| compound | symmetry | case | functional | remark | result |
|---|---|---|---|---|---|
| gaseous ZrCp(NH2)3 | - | name: triamido(cyclopentadienyl)zirconium | ωB97M-V//ωB97X-D3(BJ) | not checked against measurements; more diffuse functions might bind the anion more; the ion is at best metastable | electron affinity E(optimized neutral) − E(optimized anion) -0.42 eV; vertical detachment energy (VDE) of the anion 0.03 eV |
| interstitial F in non-crystalline In2O3 | - | Q = -1, fluoride ion, CN = 3, r(In–F) = 2.13/2.24/2.63 Å | r2SCAN | a learned potential made the glass | highest harmonic LVM wavenumber of the defect in a rigid host 375 cm-1; Bader charge q_Bader of that F -0.80 e |
| amorphous 3:1:2 indium-gallium-zinc oxide | - | O atom (neighbours In at 2.05 Å (which has 5 O), In at 2.08 Å (5 O), In at 2.20 Å (6 O); 2.98 Å from the defect) at an O vacancy (charge +2; the missing O was bonded to 1 In, 1 Ga and 2 Zn; nearest metals Zn at 2.0 Å, Zn at 2.3 Å, In at 2.6 Å, Ga at 2.6 Å and In at 3.3 Å), spectrum broadened by 1 eV, photon energies calibrated using the experimental ZnO peak | LAK with a full core hole on r²SCAN geometries | not checked against measurements; a learned potential made the glass | maximum cross-section σ_max of the 1st of 5 O K-edge absorption peaks 0.73 Mb; maximum cross-section σ_max of O K-edge absorption peak 2 of 5 0.81 Mb; O K-edge absorption cross section at the 3rd of 5 peaks 0.57 Mb; σ_peak (O K-edge, peak 4 of 5) 0.59 Mb; σ_peak (O K-edge, peak 5 of 5) 0.41 Mb |
| amorphous In-Ga oxide (In:Ga = 2:1) | - | In atom (bonded to 6 O; 3.92 Å from the defect) at an O vacancy holding one H (charge +1; as H on metal; the missing O was bonded to 3 In and 1 Ga; nearest metals In at 2.1 Å, Ga at 2.1 Å, In at 2.4 Å, In at 2.6 Å and In at 3.3 Å) | LAK on r²SCAN geometries | such values missed their lab check, which had only other elements; a learned potential made the glass | indium-115 quadrupolar coupling C_Q 116 MHz |
| α-cristobalite SiO2(101) with 4.9 single silanols per nm² | - | Zr atom (in C4H14N3Zr; bonded to 3 N, and to 2 O of the surface) of the adsorbed product of the step O-Zr(NMe2)3* + NH3 → O-Zr(NH2)(NMe2)2* + HNMe2 (earlier: Zr(NMe2)4 binds at O-H and loses NMe2 as HNMe2), coverage 0.61 per nm² | HSE06 ΔSCF on r²SCAN+rVV10 geometries | its lab check passed, but had no case like this; its calibration, in a metal, may not carry over; the product may have lower forms; less sure for a transition metal in a compound | Zr 3d5/2 core ionization energy (relative to the vacuum level of the surface with no adsorbate, calibrated using one experimental peak) 186.24 eV |
| gaseous ZrCl4(CO)⁻ | - | doublet, anion of: carbonyltetrachlorozirconium | ωB97X-D3(BJ) | - | Hirshfeld charge on Zr 0.39 e; lowest Hirshfeld partial charge on any Cl atom -0.34 e; highest Hirshfeld charge on any Cl atom -0.29 e; Hirshfeld fragment charge of CO -0.16 e; Hirshfeld atomic spin population of zirconium 0.47; minimum Cl atomic spin population (Hirshfeld) 0.02 |
| O absorbed interstitially just under the (100) surface of Rh | - | least tightly bound of 6 adsorbed O per cell (10.4 per nm²), incorporated at its most favorable site up to 2.15 Å into the slab, with the others kept on the surface | rev-vdW-DF2 | the layer reconstructs the surface, and other reconstructions may be lower | maximum displacement of a substrate atom due to all O atoms in the supercell 1.54 Å; host deformation energy E_def (per cell, all O atoms combined) 2.53 eV |
| helium–cobalt neutral-atom pair in isolation | - | lowest-energy state found, separate α and β spatial orbitals | scalar-relativistic r²SCAN | - | Nα − Nβ at R = 1.5 Å 3; Nα − Nβ at R = 1.6 Å 3; Nα − Nβ at R = 1.8 Å 3; Nα − Nβ at R = 2 Å 3; Nα − Nβ at R = 2.2 Å 3; Nα − Nβ at R = 2.4 Å 3 |
| gas-phase reaction HfCl3(NHiPr) → HfCl3 + NHiPr | - | - | a collision-limit estimate on ωB97M-V//PBE0-D3(BJ) | not checked against measurements | log₁₀ of the upper-bound high-pressure-limit rate coefficient in s⁻¹ at 200 °C -27.6; log₁₀ of the upper-bound high-pressure-limit rate coefficient in s⁻¹ at 300 °C -19.4; log₁₀ of the upper-bound high-pressure-limit rate coefficient in s⁻¹ at 400 °C -13.5 |
| clean 2×1 surface of pseudomorphic Si0.75Ge0.25(001) with the Si in-plane lattice parameter (in-plane strain −1.0%) | - | reaction SiH2Cl2(g) → SiHCl2* + H* (dissociative adsorption) at the two atoms of one dimer (bare Ge and bare Ge), 2.36 nm² surface cell | transition-state theory on rev-vdW-DF2//r²SCAN+rVV10 | r2SCAN+rVV10 missed its lab check on barriers; one random arrangement of the alloy | log10(rate/s⁻¹) per free site from the gas at 1 Torr, 400 °C -0.6; log10(rate/s⁻¹) per free site from the gas at 1 Torr, 600 °C -0.1; log10(rate/s⁻¹) per free site from the gas at 1 Torr, 800 °C 0.3; log10(rate/s⁻¹) per free site from the gas at 1 Torr, 1000 °C 0.6; log10 k (s⁻¹) for barrier crossing from the adsorbed state, 400 °C 7.3; log10 k (s⁻¹) for barrier crossing from the adsorbed state, 600 °C 8.3 |
| unsupported (110) nanosheet comprising 2 cationic layers of orthorhombic Pbcn-ZrO2 | - | indexed with a = 5.0 Å, b = 5.6 Å, c = 5.2 Å, no adsorbates, symmetry imposed | HSE06 on r²SCAN+rVV10 geometries | not checked against measurements; the Pbcn crystal isn't quite a minimum; keeps its phase only while its symmetry is held; the k-mesh can miss a band edge | mean IE of the two faces 7.39 eV; electron affinity χ (two-surface average) 1.74 eV; calculated band gap (counting any surface states) 5.64 eV |
| wurtzite AlN with 16.7% Zn and 16.7% Zr on the cation sublattice | - | (0001) film, equibiaxial strain -2%, one SQS realization, cell contents Al32Zn8Zr8N48 | r2SCAN | not checked against measurements | static relative permittivity εr normal to c at constant strain 9.94; κ33 (static, fixed strain) 13.03 |
| HCl/β-Mo2N(001) (mixed Mo/N termination) | - | - | r²SCAN+rVV10//rev-vdW-DF2 | the same calculation in rev-vdW-DF2 missed its lab check on binding energies; some starts fell apart, so it may be short-lived | adsorption Gibbs free energy ΔG_ads(T, p) at T = 200 °C and p = 10 Pa, harmonic approximation 0.45 eV; adsorption Gibbs free energy ΔG_ads(T, p) at T = 300 °C and p = 10 Pa, harmonic approximation 0.64 eV; adsorption Gibbs free energy ΔG_ads(T, p) at T = 400 °C and p = 10 Pa, harmonic approximation 0.83 eV |
| a-In-Zn-O (cation ratio In:Zn = 5:1) | - | In atom (bonded to 6 O; 3.48 Å from the defect) at interstitial H (charge -1; as a hydroxyl; nearest metals In at 2.5 Å, In at 2.6 Å, In at 2.6 Å, In at 2.7 Å and In at 3.0 Å) | r2SCAN | not checked against measurements; a learned potential made the glass; it may ionize in a larger cell; metals trap two of the electrons, and in HSE06 such forms are almost never as stable as charge +1; includes a lasting rearrangement of the glass; without the cell's charged background, about 0.2 eV higher per unit of positive charge; with the core hole its sign may differ | initial-state In 1s binding energy relative to the average for indium in the defect-free film -0.53 eV; In 1s binding energy shift in the initial-state approximation, relative to the same atom without the defect -0.10 eV |
| 56° asymmetrical (-7 -3 2)//(-3 -1 6) grain boundary of CuAl2 (θ phase) | - | - | r2SCAN | - | largest void radius, taken to atomic centers with no atomic radius subtracted 2.13 Å |
| oxygen–argon neutral-atom pair in isolation | - | lowest-energy state found, separate α and β spatial orbitals | scalar-relativistic PBE0 | unlike r2SCAN's | Nα − Nβ at R = 0.2 Å 0.00; Nα − Nβ at R = 0.25 Å 0.00; Nα − Nβ at R = 0.3 Å 0.00; Nα − Nβ at R = 0.35 Å 0.00 |
| OSiO adsorbed on the Si-terminated Mo3Si(110) surface | - | - | RPBE//rev-vdW-DF2 | the same calculation in rev-vdW-DF2 missed its lab check | E_f [H2O(g)/SiH4(g)/H2(g) reference] -1.67 eV |
| gaseous ZrCl3(NC4H8)⁻ | - | doublet, anion of: trichloro(pyrrolidino)zirconium | ωB97X-D3(BJ) | - | Hirshfeld charge on Zr 0.38 e; lowest Hirshfeld partial charge on any Cl atom -0.36 e; highest Hirshfeld charge on any Cl atom -0.35 e; Hirshfeld charge on the pyrrolidino ligand -0.30 e; Hirshfeld atomic spin population of zirconium 0.82; per-atom Cl Hirshfeld spin population 0.04 |
| 3C-SiC (F-43m) with Ga on 3.7% of the Si sites (1.8×10²¹ cm⁻³) | - | periodic array of neutral dopants, at the undoped r2SCAN lattice, no spin-orbit coupling | r2SCAN | the same calculation in HSE06 missed its lab check | calculated energy gap change of the dopant-free host with an equal number of holes in a homogeneous neutralizing background 0.046 eV; optical effective mass m*_opt of the dopant-free host with as many holes and a uniform neutralizing background 0.719 m_e; unscreened plasmon energy of the undoped host at matched hole density in a homogeneous neutralizing background 1.85 eV |
| Σ9 (114)[1-10] symmetric tilt grain boundary in diamond-cubic Si | - | - | PBEsol | from thin grains and few k-points, so it can be tenths of an eV off; a lower structure may exist; may depend on the cell's size | calculated Eg 0.88 eV |
| Co grown pseudomorphically on Cu(111) | - | - | PBEsol | the same calculation in r2SCAN+rVV10 missed its lab check on wetting | differential formation energy per atom of monolayer 1, unstrained bulk metal reference (wetting if negative) 0.56 eV; layer-resolved formation energy per atom, ML 2, relative to unstrained bulk metal -0.15 eV; layer-resolved formation energy per atom, ML 3, relative to unstrained bulk metal 0.13 eV; Δγ for the first monolayer, bulk-metal reference 1.64 J m-2; monolayer binding energy per adatom, relative to atoms in vacuum, for the first ML (> 0 if bound) 5.26 eV; E_buried − E_overlayer per film atom, for the first monolayer under the top substrate layer -0.20 eV |
| Ru(0001) (clean surface) | - | NH3 adsorbed on a full inhibitor layer of (dimethylamino)trimethylsilane (bound by SiMe3(NMe2) → SiC5H14N* + ½ H2; 1.9 per nm²), 1.57 nm² supercell | transition-state theory on r²SCAN+rVV10 | this method missed its lab check on layers' densities and losses | Arrhenius activation energy of molecular desorption at 250 °C 0.71 eV; log10 A (s⁻¹), molecular desorption, 250 °C 16.4; log10 of the molecular desorption rate constant in s⁻¹ at 150 °C 7.9; log10 of the molecular desorption rate constant in s⁻¹ at 250 °C 9.6; log10 of the molecular desorption rate constant in s⁻¹ at 350 °C 10.6; log10 of the molecular desorption rate constant in s⁻¹ at 450 °C 11.4 |
| the reaction MoH(Cp)* → Mo(Cp)* + H* on Si-terminated hexagonal MoSi2(10-11) | - | - | rev-vdW-DF2 | - | Mo-H bond length in the transition state (breaking bond) 2.33 Å; ν‡ (magnitude of the imaginary frequency, fixed slab) 934 cm-1; q_ads(TS), net Bader charge -0.07 e; zero-point energy contribution to the forward activation barrier -0.08 eV |
| hydroxylated monoclinic HfO2(-111), with 2.3 terminal OH and 2.3 bridging OH per nm² | - | surface O atom (bonded to 2 Hf, and to Hf of the adsorbate; 0.7 Å below the adsorbate-free surface's top heavy atom) beside the adsorbed product of the step (O)2Hf(NEtMe)2* + H2O → (O)2Hf(NEtMe)(OH)* + HNEtMe (earlier: Hf(NEtMe)4 binds at O-H and loses NEtMe as HNEtMe, then the grafted group loses NEtMe as HNEtMe to another O-H), coverage 0.76 per nm² | r²SCAN+rVV10 | the product may have lower forms | minimum bond distance r_min(O–Hf) 2.10 Å; longest O-Hf bond distance 2.12 Å; r(O_surf–Hf_ads) 2.07 Å |
| 3C-SiC (F-43m) with P on 1.56% of the C sites (7.6×10²⁰ cm⁻³) | - | periodic array of neutral dopants, at the undoped r2SCAN lattice, no spin-orbit coupling | r2SCAN | the same calculation in HSE06 missed its lab check | rigid-band electron optical effective mass of the undoped host at equal carrier density 0.343 m_e; ħω_p (unscreened, undoped host in the RBA, equal electron density) 1.74 eV |
| In-doped Si (Fd-3m, 9.2×10²⁰ cm⁻³, 1.85 at.% substitutional In) | - | periodic neutral impurities, r2SCAN lattice of the undoped host, spin-orbit coupling neglected | TASK on r²SCAN geometries | the same calculation in HSE06 missed its lab check | rigid-band optical mass of the undoped host at the same hole density 0.338 m_e; unscreened plasma frequency ħω_p (rigid-band model of the undoped host, same hole density) 1.93 eV |
| gaseous SiF3(NMe2) | - | name: (dimethylamino)trifluorosilane | ωB97X-D3(BJ) | - | Si–F distance (center to ligand) 1.582 Å; Si–N interatomic distance 1.673 Å; smallest fluorine–silicon–fluorine angle 105 deg; largest ∠F–Si–F 110 deg; smallest ∠(F–Si–N) 110 deg; widest F–Si–N angle 116 deg |
| boron occupying interstitial sites at the (011) twin boundary of MnP-structured NiSi | - | 1.51 solute atoms/nm² | RPBE | not checked against measurements | segregation energy relative to the equivalent site in bulk NiSi (negative if bound), most stable site -0.45 eV |
| zinc oxide (ZnO) | - | Bi dopant on a Zn site (BiZn), in the q = +1 charge state | r2SCAN | - | interatomic separation r(Bi-O) for the 3 O atoms closest to Bi 2.21 Å; Bi–O bond-stretching force constant (3 nearest O neighbours) 9.3 eV/Å²; Bi–O distance (4th nearest O atom) 2.24 Å; Bi–O stretching force constant for the 4th nearest O atom 7.9 eV/Å² |
| the gas-phase dissociative ionization e⁻ + WCl → W⁺ + Cl + 2 e⁻ | - | - | ωB97M-V//ωB97X-D3(BJ) | not checked against measurements; includes a large, rough spin-orbit shift | thermochemical reaction threshold ΔE(0 K) 11.86 eV |
| the reaction BH3* → BH2* + H* on Mo(110) precovered with 10.7 F per nm² | - | 1.12 nm² cell | optB88-vdW//rev-vdW-DF2 | the same calculation in rev-vdW-DF2 missed its lab check on clean surfaces' barriers; the layer has a lower arrangement that the search missed; the layer rearranges into a higher form than its reference, and a lower one may exist; any barrier to entering the layer is left out | saddle-point energy with respect to the gaseous reactant -2.16 eV |
| copper (Cu) | Fm-3m, no. 225 | substrate-free layer, 4.05 nm thick, parallel to the (110) plane, 32 monolayers, 300 K, transport along [1-10], projected onto atomic spheres | r2SCAN | - | G_surf/G_total (ballistic, surface states having over 75% of their weight within 5 Å of the surface) 1 % |